First-principles data

crystal	space group	system	method	remark	result
YCuAs2	#129	-	PBEsol	-	density of states within about 0.2 eV of the Fermi level 0.248 states/eV per atom
MnFe	#221	-	r2SCAN	-	density of states within about 0.2 eV of the Fermi level 0.960 states/eV per atom; mean Fermi velocity 4.016 10⁵ m/s; spin polarisation near the Fermi level 42.40 %; largest spin moment on one atom 2.105 μB
NaBi	-	slab model of the (110) surface, about 7 Å thick ({100} on the underlying cubic axes), with Pb for the outermost Na	WC	doubtful	density of states within about 0.2 eV of the Fermi level 0.559 states/eV per atom
Th	Fm-3m	(110) surface, 5.3 Å film	WC	-	density of states within about 0.2 eV of the Fermi level 2.069 states/eV per atom
MoN	P63/mmc	(11-20) surface, 7.1 Å film	PBEsol	-	density of states within about 0.2 eV of the Fermi level 0.603 states/eV per atom
Nb2GeSe	#44	-	PBE	doubtful	density of states within about 0.2 eV of the Fermi level 0.202 states/eV per atom
(110) B2 AlRu surface	-	6.3 Å film	BLYP	-	density of states within about 0.2 eV of the Fermi level 0.940 states/eV per atom
(010) Mn2Fe2Co surface	#8	4.8 Å film	PBEsol	doubtful	density of states within about 0.2 eV of the Fermi level 1.305 states/eV per atom; spin polarisation near the Fermi level -4.95 %; largest spin moment on one atom 2.974 μB
(110) face-centered cubic titanium surface	-	10.0 Å film	PW91	-	density of states within about 0.2 eV of the Fermi level 1.637 states/eV per atom
(11-20) CoCu surface	#187	6.1 Å film	PBEsol	-	density of states within about 0.2 eV of the Fermi level 1.127 states/eV per atom; largest spin moment on one atom 1.871 μB
(11-20) AlNbN2 surface	#166	7.2 Å film	PBE	-	density of states within about 0.2 eV of the Fermi level 0.327 states/eV per atom
(110) BeFeCoSi surface	#216	3.8 Å film	PBE	doubtful	density of states within about 0.2 eV of the Fermi level 1.474 states/eV per atom
RuNiSi2	#123	-	r2SCAN	-	density of states within about 0.2 eV of the Fermi level 0.294 states/eV per atom; mean Fermi velocity 5.190 10⁵ m/s
(100) manganese phosphide surface	#62	7.7 Å film	PBEsol	-	density of states within about 0.2 eV of the Fermi level 0.850 states/eV per atom; spin polarisation near the Fermi level -6.95 %; largest spin moment on one atom 2.108 μB
(10-10) tantalum mononitride surface	#194	7.5 Å film	PBEsol	-	density of states within about 0.2 eV of the Fermi level 0.471 states/eV per atom
(110) PbBi surface	#123	10.0 Å film	PW91	doubtful	density of states within about 0.2 eV of the Fermi level 0.651 states/eV per atom